DFT results

amorphous Ge40Sb22Te38; r2SCAN with HSE06's shift (remark: a learned potential made the glass); real part of the refractive index at 1550 nm: 5.065
amorphous Ge14S21Se65; r2SCAN with HSE06's shift (remark: a learned potential made the glass); real part of the refractive index at 1550 nm: 2.370
amorphous Ge50Se30Te20; r2SCAN with HSE06's shift (remark: a learned potential made the glass); real part of the refractive index at 1550 nm: 4.083
amorphous Ge40Te38Se22; r2SCAN with HSE06's shift (remark: a learned potential made the glass); real part of the refractive index at 1550 nm: 3.895
amorphous Ge34In5Te61; r2SCAN with HSE06's shift (remark: a learned potential made the glass); real part of the refractive index at 1550 nm: 4.531
amorphous As8S6Se86; r2SCAN with HSE06's shift (remark: a learned potential made the glass); real part of the refractive index at 1550 nm: 2.672
amorphous Ge27Se26Te26S21; r2SCAN with HSE06's shift (remark: a learned potential made the glass); real part of the refractive index at 1550 nm: 2.743
amorphous As29Ge18Se35S18; r2SCAN with HSE06's shift (remark: a learned potential made the glass); real part of the refractive index at 1550 nm: 2.680